extra oxygen atom in an interstitial position near the boundary between HfO2 (amorphous) and WS2 (monolayer), depth of 3.7 Å in amorphous HfO2 from interface 2, 2 Hf neighbor(s) in charge state 0, 4 Hf neighbor(s) in charge state -2 / HISS (remark: one site in one model; a metastable level in HSE06; the defect moves or rebonds away from this site; its depth differs with its charge; the same calculation in HSE06 missed its lab check) / thermodynamic charge transition level ε(0/-1) relative to the valence band maximum of monolayer WS2: 1.58 eV